According to HSE06 (relaxed in HSE06), an O vacancy holding one H in amorphous In-Al-Zn oxide (In:Al:Zn = 3:1:2) (mean over sites) (remark: a learned potential made the glass; not checked against measurements) has a reaction energy per H of filling the vacancy from H2 gas (negative if favourable) (charge +2 when empty and +1 when filled, Fermi level at the conduction band minimum) of -0.19 eV.